Simulation summary

Compound; Space group; Case; Method; Remark; Result
alpha-quartz silicon dioxide; #154; arsenic-hafnium pair (As_Si–Hf_Si), charge 0, spin 1/2, about C1 symmetry, nucleus: Si with 4 O at 1.61 to 1.62 Å, 3.11 Å from the atom with the most spin; DD-PBE0 on HSE06 geometries; this charge is never the stable one; site spin magnetisation (Voronoi-cell integration) 0.008 electrons
cubic niobium metal (Nb); #229; random distribution of interstitial fluorine, 6.0 per 100 lattice sites, atoms at rest, averaged over directions; PBEsol + Kubo-Greenwood; not checked against measurements; "residual (zero-temperature) resistivity 33.7 μΩ·cm; ratio of residual resistivity ρ0 to defect content 5.6 μΩ cm per % of sites"
amorphous In-Zn oxide (In:Zn = 1:5); -; "O atom (bonded to 1 In and 3 Zn; 2.72 Å from the defect) at an O vacancy holding one H (charge -1; as H on metal; the missing O was bonded to 2 In and 2 Zn; nearest metals Zn at 1.8 Å, Zn at 2.0 Å, In at 2.3 Å, In at 2.7 Å and Zn at 3.4 Å)"; DFT (r2SCAN); "such values missed their lab check; a learned potential made the glass; it may ionize in a larger cell; metals trap two of the electrons, and in HSE06 such forms are almost never as stable as charge +1"; "¹⁷O NMR quadrupolar coupling parameter C_Q 2.66 MHz; asymmetry parameter η of the electric field gradient tensor 0.28"
amorphous InGaZnO4 (cooled at 270 K/ps); -; "Zn atom (bonded to 5 O; 2.52 Å from the defect) at two interstitial H from a split H2 (charge 0; as one H on metal and a hydroxyl; the metals nearest to either H are Zn at 1.7 Å, In at 2.1 Å, Zn at 2.5 Å, Zn at 2.5 Å and In at 2.7 Å)"; DFT (r2SCAN); "not checked against measurements; a learned potential made the glass; with the core hole its sign may differ"; "initial-state Zn 1s core-level binding energy shift relative to the Zn average in the defect-free film -0.20 eV; initial-state chemical shift of the Zn 1s XPS binding energy from the same atom's defect-free value 0.29 eV"
β-Si3N4(10-10) slab terminated by 4.5 NH2 and 4.5 NH per square nanometer of surface; -; "C atom (bonded to 3 H and In; C-In 2.19 Å) of intact adsorbed InMe3, coverage 0.76 per nm²"; HSE06 ΔSCF on r²SCAN+rVV10 geometries; not checked against measurements; shift in carbon 1s binding energy from that of carbon bonded to 3 H and In in trimethylindium vapour -1.84 eV
Pt_3 on hydroxylated monoclinic HfO2(-111), terminal OH density 2.3 nm⁻², bridging OH density 2.3 nm⁻²; -; -; r²SCAN+rVV10; "this method missed its lab check; reactions weren't searched for, so a lower one may exist"; relative energy of the surface-bond-cleaving geometry versus the lowest-lying intact geometry 0.05 eV
In-Ga-Zn oxide (amorphous, 1:2:1 metal atomic ratio); -; "O atom (bonded to 1 In, 2 Ga and 1 Zn; 3.68 Å from the defect) at interstitial H (charge -1; as H on metal; nearest metals Ga at 1.5 Å, Ga at 2.6 Å, Ga at 2.8 Å, Ga at 3.4 Å and Zn at 3.4 Å)"; HSE06 on r²SCAN geometries; "such values missed their lab check; a learned potential made the glass; usually not the lowest form at this charge; includes a lasting rearrangement of the glass"; ¹⁷O NMR quadrupolar coupling parameter C_Q 2.09 MHz
methylated silica glass (SiCOH) with equal numbers of methyl groups and Si atoms (simulation cell Si22C22O33H66); -; reaction Si-CH3 + H2S → Si-SH + CH4 of one molecule with one Si-CH3 bond, at one 1.84 Å bond picked for a low transition state, with the attacked Si bonded to 3 O and 1 C, and the leaving C to 3 H and 1 Si at angles of 111°, 111° and 112° to the bond; r²SCAN+rVV10; "not checked against measurements; the glass is a bond-switching model"; initial-state energy (molecule next to the bond) referenced to the free gas and the bare glass -0.43 eV
the reaction O2* → 2 O* on Ru(0001) precovered with 5.9 CH3 per nm²; -; 1.02 nm² cell; harmonic transition-state theory on optB88-vdW//rev-vdW-DF2; "the same calculation in rev-vdW-DF2 missed its lab check on clean surfaces' barriers; an adsorbed state may be short-lived"; "log10 of the forward rate coefficient in s⁻¹ at 200 °C 12.8; log10 of the forward rate coefficient in s⁻¹ at 300 °C 12.9; log10 of the forward rate coefficient in s⁻¹ at 400 °C 12.9"
a-In-Ga-O (cation ratio In:Ga = 1:1); -; Ga atom (bonded to 4 O at 1.82 to 1.87 Å), defect-free, quenched sample 7; r²SCAN with semicore states; "such values missed their lab check; a learned potential made the glass"; gallium-71 quadrupolar coupling C_Q 13.2 MHz
Zn segregated to the coincidence interface between Ru(0001) and N-terminated TaN(0001) in the WC structure; -; one solute atom per 1.01 nm², matched at 16:13 surface cells, rotated by 13.9°, TaN strained by 2.2% and 2.2%; DFT (r2SCAN); "this method missed its lab check; an idealized interface, with no sites tried inside the TaN; the fracture surfaces are metastable"; "Rice-Wang change in work of separation per solute atom, solute on the Ru fracture surface (negative if embrittling) -0.25 eV; ΔW_sep (solute on the Ru fracture surface) -0.04 J/m²"
In-Ga-Zn oxide (amorphous, 5:1:6 metal atomic ratio); -; O atom (bonded to 3 In and 1 Zn at 2.01 to 2.36 Å), defect-free, quenched sample 7; r²SCAN with semicore states; "such values missed their lab check; a learned potential made the glass"; ¹⁷O NMR quadrupolar coupling parameter C_Q -1.62 MHz
bare Ir(111); -; N atom (bonded to O and Co) of intact adsorbed Co(CO)3(NO), coverage 0.98 per nm²; r²SCAN ΔSCF on r²SCAN+rVV10 geometries; "its lab check passed, but had no case like this; at best metastable, as a reacted form is lower"; binding energy of the N 1s photoemission line (zero at the Fermi level, calibrated using one measured line) 400.42 eV
a-In-Ga-O (cation ratio In:Ga = 1:5); -; H on metal at an O vacancy holding one H (charge +1); DFT (r2SCAN); "such values missed their lab check, which had only other elements; a learned potential made the glass; some sites aren't minima in HSE06; some sites include a lasting rearrangement of the glass"; "absolute ²H quadrupole coupling constant C_Q, averaged over 24 sites 0.075 MHz; min abs(C_Q) for ²H over 24 sites 0.041 MHz; maximum magnitude of the ²H quadrupolar coupling constant C_Q over 24 sites 0.100 MHz; standard deviation (1σ) of the magnitude of the ²H quadrupolar coupling constant C_Q over 24 sites 0.013 MHz; ²H NQCC magnitude abs(C_Q), averaged over the 5 sites where it is bonded to 1 Ga 0.074 MHz; ²H NQCC magnitude abs(C_Q), averaged over the 13 sites where it is bonded to 2 Ga 0.076 MHz"
In-Ga-Zn oxide (amorphous, 4:1:1 metal atomic ratio); -; "O atom (bonded to 4 In; 3.42 Å from the defect) at an O vacancy with one H 3.5 Å away (charge -1; as H on metal; the missing O was bonded to 2 In and 1 Ga; the metals nearest to the vacant site are In at 1.7 Å, In at 1.8 Å, In at 2.1 Å, In at 3.0 Å and In at 3.6 Å)"; DFT (r2SCAN); "not checked against measurements; a learned potential made the glass; it may ionize in a larger cell; metals trap two of the electrons, and in HSE06 such forms are almost never as stable as charge +1; without the cell's charged background, about 0.2 eV higher per unit of positive charge; with the core hole its sign may differ"; "initial-state O 1s core-level binding energy shift relative to the O average in the defect-free film 0.23 eV; initial-state chemical shift of the O 1s XPS binding energy from the same atom's defect-free value -0.21 eV"
NiSi2; Fm-3m; V on Si's site; PBEsol on r²SCAN geometries; not checked against measurements; heat of solution of vanadium (references: bulk V and bulk Si) 0.54 eV